{"compound": "reaction Ni(tmeda)Cl2* → Ni(CH3N(CH3)CH2CHN(CH3)CH3)Cl2* + H* on Al/Ni-terminated NiAl(110) precovered with 5.5 C2H5 per nm²", "system": "1.64 nm² cell, tmeda: tetramethylethylenediamine", "method": "optB88-vdW//rev-vdW-DF2", "remark": "the same calculation in rev-vdW-DF2 missed its lab check on clean surfaces' barriers; the layer has a lower arrangement that the search missed; the layer rearranges into a higher form than its reference, and a lower one may exist; the search may have missed a lower arrangement of the layer; the barrier may be too low, as DFT didn't follow the whole path; only an estimate, as no saddle converged", "Ea from the adsorbed reactant [eV]": 2.78, "apparent activation barrier, referenced to the gas-phase reactant [eV]": 1.55, "transition-state destabilisation relative to the clean surface, both energies referenced to the gas (positive = less stable) [eV]": 1.03}
{"compound": "amorphous In-Ga oxide (In:Ga = 1:5)", "system": "O atom (bonded to 3 Ga; 2.59 Å from the defect) at an O vacancy holding one H (charge -1; as H on metal; the missing O was bonded to 3 Ga; nearest metals Ga at 1.4 Å, Ga at 1.9 Å, Ga at 2.0 Å, Ga at 3.2 Å and Ga at 3.5 Å)", "method": "HSE06 on r2SCAN geometries", "remark": "such values missed their lab check; a learned potential made the glass; metals trap two of the electrons, and in HSE06 such forms are almost never as stable as charge +1", "¹⁷O quadrupolar coupling constant C_Q [MHz]": 6.40}
{"compound": "Re3 cluster on freestanding monolayer MoS₂ with one in 16 top S atoms missing", "system": "lowest form found, unreacted with the surface", "method": "GGA-PBEsol", "remark": "the same calculation in r2SCAN+rVV10 missed its lab check; rests on an intact structure that is metastable against reacting with the surface; the flat form isn't level", "excess energy per atom relative to the bulk metal [eV]": 3.20, "per-atom atomization energy of the supported cluster, to free atoms and the bare surface [eV]": 5.58}
{"compound": "α-quartz GeO2", "space_group": "P3121", "system": "N on O's site next to interstitial H, charge +1, C1 symmetry", "method": "r²SCAN", "H···O distance from the defect H atom to the nearest acceptor it points toward [Å]": 2.143, "N-H bond distance at the defect site [Å]": 1.036, "net spin magnetic moment [μB]": 1}
{"compound": "4H-silicon carbide", "system": "Ag at the Si position, 4H polytype, hexagonal (h) Si site, charge -1, 2 unpaired electrons, no free-carrier scattering, 1e20 defects/cm³, averaged over directions", "method": "r2SCAN + T-matrix and Boltzmann transport", "remark": "this method missed its lab check on dopants that give free carriers; the defect's scattering is probably a little low; leaves out scattering by the defect's spin or reorientation; may not be converged in the phonon mesh; rough, as its electronic state depends on the k-points; the force constants are rough; sensitive to a small gap between the defect's levels", "κph at 300 K for a 20 nm phonon-boundary scattering length [W/m·K]": 21.8, "κph at 300 K for a 100 nm phonon-boundary scattering length [W/m·K]": 39.6, "κph at 300 K for a 1000 nm phonon-boundary scattering length [W/m·K]": 56.2}
{"compound": "substitutional indium on an tungsten site in a-W₃₉Si₂₃N₃₈", "system": "mean over sites", "method": "RPBE on r2SCAN geometries", "remark": "not checked against measurements; a learned potential made the glass; some hops differ from the host atom's; sites were chosen for an easy hop of the host's atom", "defect-pair binding energy with a neighbouring V_W (positive: attractive, negative: repulsive) [eV]": 0.76}
{"compound": "C2H5C5H4 overlayer on Al–Ru-terminated RuAl(110)", "system": "1.77 nm² cell", "method": "optB88-vdW//rev-vdW-DF2", "remark": "not checked against measurements", "mean formation energy per adsorbate at 0.6 per nm², against CH₄(g) and H₂(g) [eV]": 5.30, "mean formation energy per adsorbate at 1.1 per nm², against CH₄(g) and H₂(g) [eV]": 5.29, "mean formation energy per adsorbate at 1.7 per nm², against CH₄(g) and H₂(g) [eV]": 5.29, "mean formation energy per adsorbate at 2.3 per nm², against CH₄(g) and H₂(g) [eV]": 5.40, "mean formation energy per adsorbate at 2.8 per nm², against CH₄(g) and H₂(g) [eV]": 5.66, "mean formation energy per adsorbate at 3.9 per nm², against CH₄(g) and H₂(g) [eV]": 6.04}
{"compound": "single lead atom on the (110) face of copper", "method": "transition-state theory on PBEsol with r2SCAN+rVV10's prefactor", "remark": "the same calculation in r2SCAN+rVV10 missed its lab check on barriers", "jump rate per path in the next-easiest direction after the easiest at 25 °C [s⁻¹]": 7.6e-07, "jump rate per path in the next-easiest direction after the easiest at 100 °C [s⁻¹]": 0.0036, "jump rate per path in the next-easiest direction after the easiest at 250 °C [s⁻¹]": 56, "jump rate per path in the next-easiest direction after the easiest at 400 °C [s⁻¹]": 12000}
{"compound": "Ruddlesden-Popper Sr4Ti3O10", "system": "(001) film clamped to the lattice of LaNiO3, space group Cmce, the ideal Ruddlesden-Popper cell's axes a ≤ b", "method": "r2SCAN+rVV10", "remark": "not checked against measurements; the Ruddlesden-Popper cell can't hold tilts that may lower it", "unit-cell edge length a [Å]": 3.806, "b-axis lattice constant [Å]": 3.806, "cell length c [Å]": 28.591, "formula unit volume Vfu [Å^3]": 207.05, "average bond angle at anions shared by neighboring octahedra [°]": 171.9}
{"compound": "Mo (molybdenum)", "space_group": "No. 229", "system": "N_i–S_Mo defect pair, 108-site supercell, 2.40 Å apart, sharing no host neighbours, N beside 5 Mo", "method": "RPBE on rescaled r2SCAN geometries", "remark": "not checked against measurements; the interaction reaches far, so further shells and periodic images may matter", "binding energy Eb (positive values indicate an attractive interaction) [eV]": 1.001}
{"compound": "SiCl₄ on Si-terminated MnP-type RhSi(011) (cell axes b < a < c) pre-covered with 20.2 Rh/nm²", "system": "1.58 nm² cell", "method": "RPBE//rev-vdW-DF2", "remark": "the same calculation in rev-vdW-DF2 missed its lab check on clean surfaces; it binds differently on the clean surface", "adsorption energy difference from the bare surface (positive if weaker) [eV]": 0.00}
{"compound": "one Cl atom on a suspended h-BN monolayer with a B-centred tetravacancy (the B and its three nearest neighbours removed)", "method": "transition-state theory on rev-vdW-DF2 on r2SCAN+rVV10 geometries", "remark": "not checked against measurements; bonds of the sheet break open; only between two bound sites, not for getting free; leaving the opening costs more; rough, by a factor of ten or more; no tunnelling", "decadic logarithm of the rate coefficient in s⁻¹ for surmounting the through-sheet barrier from the landing site at 25 °C": -2.2, "decadic logarithm of the rate coefficient in s⁻¹ for surmounting the through-sheet barrier from the landing site at 400 °C": 5.7}
{"compound": "w-aluminum nitride", "system": "Fe at the Al position, charge +2, 3 unpaired electrons, no free-carrier scattering, averaged over directions", "method": "r2SCAN + T-matrix and Boltzmann transport", "remark": "this method missed its lab check on dopants that give free carriers; the defect's scattering is probably a little low; leaves out scattering by the defect's spin or reorientation; rough, as its electronic state depends on the k-points; the force constants are rough", "κph (T = 300 K, n_def = 1 × 10¹⁷ cm⁻³) [W/m·K]": 343, "lattice component of the thermal conductivity at 300 K with 1 × 10¹⁸ defects per cm³ [W/m·K]": 333, "phonon thermal conductivity at 300 K and a defect density of 1 × 10¹⁹ cm⁻³ [W/m·K]": 267, "lattice contribution to the thermal conductivity at 300 K with 1 × 10²⁰ defects per cm³ [W/m·K]": 121, "lattice thermal conductivity at 300 K for a defect concentration of 1 × 10²¹ cm⁻³ [W/m·K]": 35.4}
{"compound": "Ge(100)-(2×1) with each dimer capped by two Cl, one per atom, plus 3.1 adsorbed O per nm²", "system": "reaction H2O(g) → O(surface) + H2(g), 1.28 nm² cell", "method": "HSE06//r2SCAN+rVV10", "remark": "r2SCAN+rVV10 missed its lab check on metals; a rebuilt layer, which a real surface needn't reach", "average reaction energy from zero to this coverage [eV]": 0.41}
{"compound": "β-ZrF₄(100) slab with one ZrF₄ unit added", "system": "reaction Zr* + 4 F* + 4 CH3COOH(g) → Zr(CH3COO)4(g) + 4 HF(g) at the added Zr atom (originally bonded to 6 F), 1.54 nm² cell", "method": "HSE06-D3(BJ)//r2SCAN+rVV10", "remark": "r2SCAN+rVV10 missed its lab check on which materials etch", "total reaction energy per atom removed [eV]": 2.14}
{"compound": "a-ZrO₂/a-Al₂O₃ stack", "system": "Zr atom (bonded to 4 O at 1.96 to 2.12 Å; 2.0 Å from the defect's centre; 0.7 Å into the amorphous ZrO2 from the interface) at an O vacancy (charge 0; 1.1 Å into the amorphous Al2O3 from the interface) in a stack", "method": "HSE06 ΔSCF", "remark": "atoms' shifts narrowly missed their lab check; one small model of the interface", "EB(Zr 3d, with defect) − EB(Zr 3d, same atom without defect) [eV]": -0.81}